Fe3Si [Immm]; r²SCAN; states at the Fermi level 0.51 per eV per atom